A (100)-oriented slab of Y₂Pd₂In (about 8 Å thick, with platinum in place of the outermost palladium) was studied in HSE, where its computed band gap equals 0.00 eV.

Within HSE, monoclinic RbLiH₂Br₂Cl₂ (C2, #5) is found to have an energy of formation of -1.17 eV/atom.